Formula, Space group, Method, Reflectance (450 nm) [%], Reflectance (550 nm) [%], Reflectance (633 nm) [%], Reflectance (650 nm) [%]
Fe₄LaSr₃O₁₂, No. 229, r2SCAN+U, 25, 18, 15, 14
GaZn₂Ir₄Ti, No. 123, DFT-r2SCAN, 53, 49, 46, 46
Hf5Zr, P-62m, DFT-r2SCAN, 57, 58, 56, 55
Mg2SnS, R-3m, DFT-r2SCAN, 46, 52, 55, 54
ZrMnNiAl5, I4mm, DFT-r2SCAN, 49, 51, 55, 55
Rh₅Sc₆, No. 71, DFT-r2SCAN, 35, 41, 51, 54
Sc3AsP2, Pnma, DFT-r2SCAN, 40, 41, 42, 43
InSc₅Ge₂, No. 140, DFT-r2SCAN, 44, 39, 47, 49
GaMgCaSr, No. 216, DFT-r2SCAN, 68, 64, 61, 60
BiSrO₃, No. 167, DFT-r2SCAN, 17, 10, 4, 3
YIrSi, P4/nmm, DFT-r2SCAN, 46, 44, 48, 47
ThCoSn, P-62m, DFT-r2SCAN, 56, 53, 55, 55
AgPt₂Pd₃, No. 123, DFT-r2SCAN, 64, 69, 72, 73
WNb₁₄Zr, No. 65, DFT-r2SCAN, 57, 53, 55, 56
Sn₃Pt₄Sr₂Sb, No. 115, DFT-r2SCAN, 47, 60, 64, 64
Ir₂Mg₄LaCa, No. 38, DFT-r2SCAN, 52, 49, 52, 53